Simulation summary

## gas-phase dissociation WMe4 → WMe3 + CH3
PBE0-D3(BJ)//ωB97X-D3(BJ) results
remark: not checked against measurements
bond dissociation energy at 0 K: 2.93 eV